Computed values

At the ωB97M-V/SMD//B3LYP-D4 with no outer waters level, aqueous [Cu(C3H6NO3)(H2O)4]⁺ (octahedral, doublet, ligand bound by 1 amine N and 1 carboxyl O, protonated at alcohol O; ligand, in any protonation state: L-serinate) shows an E_HOMO of -9.959 eV, an E(LUMO) (may correspond to a diffuse state) of -0.456 eV, a continuum solvation energy of -397.6 kJ mol⁻¹ and a dipole moment relative to the centre of mass of 16.75 D.
At the ωB97M-V/SMD//B3LYP-D4 with no outer waters level, [Ce(NO3)(OH)(H2O)6]⁺(aq) (distorted tricapped trigonal prismatic, doublet, ligand bound by 2 O; ligand, in any protonation state: nitrate) shows an E_HOMO of -8.574 eV, an E(LUMO) (may correspond to a diffuse state) of 0.336 eV, a continuum solvation energy of -411.7 kJ mol⁻¹ and a dipole moment relative to the centre of mass of 11.51 D.
At the ωB97M-V/SMD//B3LYP-D4 with no outer waters level, the neutral complex [Hg(C2O4)(H2O)3] in water (distorted square pyramidal, singlet, ligand bound by 2 carboxyl O; ligand, in any protonation state: oxalate) shows an E_HOMO of -9.603 eV, an E(LUMO) (may correspond to a diffuse state) of -0.222 eV, a continuum solvation energy of -320.5 kJ mol⁻¹ and a total dipole moment of 28.09 D.
According to ωB97M-V/SMD//B3LYP-D4 with no outer waters, aqueous [Ce(C3H3O4)(OH)(H2O)6]²⁺ (square antiprismatic, singlet, ligand bound by 1 carboxyl O, protonated at carboxyl O; ligand, in any protonation state: malonate) has an E_HOMO of -10.827 eV, an E(LUMO) (may correspond to a diffuse state) of -2.040 eV, a continuum solvation energy of -973.4 kJ mol⁻¹ and a dipole moment relative to the centre of mass of 19.60 D.
According to ωB97M-V/SMD//B3LYP-D4 with no outer waters, [SrCl(H2O)7]⁺(aq) (geometry: square antiprism, spin state: singlet) has an E_HOMO of -9.801 eV, an E(LUMO) (may correspond to a diffuse state) of 0.303 eV, a continuum solvation energy of -369.3 kJ mol⁻¹ and a dipole moment relative to the centre of mass of 15.94 D.
According to ωB97M-V/SMD//B3LYP-D4 with no outer waters, the neutral complex [SbCl5(H2O)] in water (octahedral, S = 0) has an E_HOMO of -11.027 eV, an E(LUMO) (may correspond to a diffuse state) of -2.605 eV, a continuum solvation energy of -59.4 kJ mol⁻¹ and a total dipole moment of 7.69 D.
At the ωB97M-V/SMD//B3LYP-D4 with no outer waters level, the neutral complex [Ni(C3H5NO2S)(H2O)3] in water (octahedral, triplet, ligand bound by 1 amine N, 1 carboxyl O and 1 thiol S; ligand, in any protonation state: L-cysteinate) shows an E_HOMO of -7.719 eV, an E(LUMO) (may correspond to a diffuse state) of 0.611 eV, a continuum solvation energy of -193.8 kJ mol⁻¹ and a total dipole moment of 16.55 D.
According to ωB97M-V/SMD//B3LYP-D4 with no outer waters, the neutral complex [CrO(O2)2(H2O)] in water (roughly pentagonal pyramidal, singlet, ligand bound by 4 O; ligand, in any protonation state: peroxide) has an E_HOMO of -9.949 eV, an E(LUMO) (may correspond to a diffuse state) of -1.231 eV, a continuum solvation energy of -85.9 kJ mol⁻¹ and a total dipole moment of 8.19 D.